{"formula": "the gas-phase ion-pair formation e⁻ + B(NHMe)3 → B(NHMe)2⁺ + NHMe⁻ + e⁻", "xc": "CCSD(T)//ωB97X-D3(BJ)", "remark": "not checked against measurements", "thermochemical threshold energy at 0 K [eV]": 10.00}
{"formula": "the reaction Mo(NH)I2* → MoI2* + NH* on Mo/N-terminated β-Mo2N(001)", "xc": "harmonic transition-state theory on r²SCAN+rVV10//rev-vdW-DF2", "remark": "the same calculation in rev-vdW-DF2 missed its lab check on barriers; the program warned about an electronic state", "log10 of the forward rate constant in s⁻¹ (200 °C)": 3.9, "log10 of the forward rate constant in s⁻¹ (300 °C)": 5.4, "log10 of the forward rate constant in s⁻¹ (400 °C)": 6.4, "log10 of the backward rate constant in s⁻¹ (300 °C, per site at unit coverages)": 7.2}
{"formula": "the reaction SiH3* → SiH2* + H* on Sc/Si-terminated ScSi(010) (axes c < a < b)", "xc": "rev-vdW-DF2", "remark": "this method missed its lab check", "activation barrier from the adsorbed reactant [eV]": 0.23}
{"formula": "Ir", "sg": "Fm-3m", "case": "point defect Se_Ir", "xc": "RPBE + defect scattering theory", "residual resistivity in the dilute limit [μΩ cm per at.%]": 5.09}
{"formula": "C-type Y2O3", "case": "point defect B_O", "xc": "DFT-HSE06", "distance from the B atom to its nearest neighbour, O (charge +5) [Å]": 1.48, "displacement of the B atom from the lattice site (charge +5) [Å]": 2.36, "distance from the B atom to its nearest neighbour, O (charge +4) [Å]": 1.49, "displacement of the B atom from the lattice site (charge +4) [Å]": 2.78, "distance from the B atom to its nearest neighbour, O (charge +3) [Å]": 1.40, "displacement of the B atom from the lattice site (charge +3) [Å]": 2.25}
{"formula": "gas-phase reaction AlF3 → AlF2 + F", "xc": "ωB97M-V//PBE0-D3(BJ)", "remark": "not checked against measurements", "reaction enthalpy at 298 K [kJ/mol]": 644.4}
{"formula": "gaseous Zr(OH)2", "case": "name: dihydroxozirconium", "xc": "CCSD(T)//ωB97X-D3(BJ)", "remark": "not checked against measurements", "anion vertical detachment energy [eV]": 0.73}
{"formula": "5-atom antimony nucleus on the clean distorted cubic TaN(100) surface", "case": "most stable of the structures adsorbed flat", "xc": "DFT-PBEsol", "remark": "a soft, vacancy-free slab, unlike the real crystal", "shortest Sb-Sb distance within the cluster [Å]": 2.82, "shortest distance to a surface Ta atom [Å]": 2.79, "net Bader charge on the cluster [e]": -1.12, "net Hirshfeld spin moment on the cluster [μB]": 0.0, "adhesion energy against the free cluster frozen in this shape (positive if bound) [eV]": 8.66}